Simulation summary

When the reaction MoCl4(g) + 2/3 (CH3)2NNH2(g) → Mo(s) + 4/3 HCN(g) + 4 HCl(g) is calculated with rev-vdW-DF2 (remark: this method missed its lab check, putting depositions too far uphill), the electronic energy of reaction is 2.49 eV, the ΔG_rxn (200 °C, each gas at 1 bar) is -0.35 eV, the ΔG_rxn (300 °C, each gas at 1 bar) is -0.84 eV and the ΔG_rxn (400 °C, each gas at 1 bar) is -1.33 eV.
We ran LAK on r2SCAN geometries on an O atom (bonded to 1 In, 1 Ga and 1 Zn at 1.82 to 2.05 Å) in amorphous InGaZnO₄ cooled from the melt at 3 K/ps (quenched structure 8, no defects) (remark: such values missed their lab check; a learned potential made the glass) and found that its C_Q(¹⁷O) is 5.23 MHz.
When a single N-for-O substitution in an amorphous oxide with cation composition In:Ga:Zn = 1:1:4 (O site originally coordinated by two Zn (1.90, 1.91 Å) and one In (2.07 Å), Fermi level at the CBM, referenced to ½N₂ and ½O₂) is calculated with HISS (remark: a learned potential made the glass; not checked against measurements, and a related check on crystals missed; one site in one model; may include the glass's own relaxation; includes a lasting rearrangement of the glass), the defect formation energy E^f[X^q] for q = +1 is 6.29 eV.
When the reaction O-H* + HfCpCl3 → O-Hf(C5H5)Cl2* + HCl (HfCpCl3 = trichloro(cyclopentadienyl)hafnium) on a-SiO₂ (4.1 OH/nm²) (cell footprint 1.45 nm²) is calculated with optB88-vdW//r2SCAN+rVV10 (remark: r2SCAN+rVV10 missed its lab check on barriers; a lower path may exist; one patch of a glass that a learned potential made; the slab has a lower form), the surface reaction barrier starting from the adsorbed state is 0.58 eV and the energy of the transition state with respect to the separated reactants is -0.54 eV.
When HMe-amd adsorbed on Ir(111) (HMe-amd: N,N'-dimethylacetamidine) is calculated with detailed balance with unit sticking on r2SCAN+rVV10//rev-vdW-DF2 (remark: the same calculation in rev-vdW-DF2 missed its lab check on binding energies), the log10 of the desorption rate constant in s⁻¹ at 200 °C is -6.9, the log10 of the desorption rate constant in s⁻¹ at 300 °C is -2.1 and the log10 of the desorption rate constant in s⁻¹ at 400 °C is 1.2.
When the reaction 1/2 I2(g) → I(surface) on I adsorbed on clean Al(111), coverage 4.8 nm⁻² (simulation cell with a 0.83 nm² cross-section parallel to the surface) is calculated with rev-vdW-DF2//r2SCAN+rVV10 (remark: r2SCAN+rVV10 missed its lab check), the mean ΔE_rxn from zero up to this coverage is -1.39 eV and the average reaction energy from 3.6 per nm² to this coverage is -1.36 eV.
We ran RPBE//rev-vdW-DF2 on the surface reaction Ta(NH₂)Cl* → TaCl* + NH₂* on the N termination of ε-phase TaN(101̄1) and found that its forward barrier E_a,fwd, referenced to the adsorbed reactant is 0.67 eV.
We ran r2SCAN+rVV10 on CO adsorbed on clean Si(100)-(2×2), primitive cell, buckled dimers (coverage 0.85 × 10¹⁴ cm⁻², molecular state) and found that its Bader net charge on the adsorbed molecule or its fragments is -0.42 e and its vacuum level shift ΔE_vac due to adsorption is -0.09 eV.
When (0001)-oriented wurtzite Al₀.₇₅Sc₀.₂₅N between shorted (111)-oriented copper electrodes (t = 8 cation layers, ordered zigzag chains of minority cations, fcc Cu strained to film, monodomain, abrupt interfaces, layers numbered along +P) is calculated with r2SCAN+rVV10 (remark: not checked against measurements), the average Bader charge of the cations in cation plane 1 is 2.26 e, the average Bader charge of the cations in cation plane 2 is 2.27 e, the average Bader charge of the cations in cation plane 3 is 2.27 e, the average Bader charge of the cations in cation plane 4 is 2.27 e, the average Bader charge of the cations in cation plane 5 is 2.27 e and the average Bader charge of the cations in cation plane 6 is 2.27 e.
When TaF₂ adspecies on the Al termination of Al₃Ta(110) is calculated with rev-vdW-DF2, the shortest Ta-Al distance (adsorbate Ta, surface Al) is 2.70 Å, the shortest Ta(adsorbate)–Ta(surface) bond length is 2.82 Å and the longest Ta-F bond length in the adsorbate is 1.90 Å.
We ran PBEsol on a H interstitial defect in m-zirconium(IV) oxide (most stable configuration on the diffusion path) (remark: not checked against measurements) and found that its ΔV_rel (q = -1, E_F = E_V) is 6.2 Å³ and its relaxation volume (charge state -1, electron reservoir at the CBM) is 5.2 Å³.
We ran RPBE//r2SCAN+rVV10 on an inhibitor layer of (diethylamino)trimethylsilane (bound by SiMe3(NEt2) → SiC7H18N* + ½ H2) on bare W(110) (1.48 nm² cell) (remark: r2SCAN+rVV10 missed its lab check on layers' densities and losses) and found that its full-layer coverage, until sites run out or further molecules gain over 0.9 eV less than the first is 1.3 molecules per nm².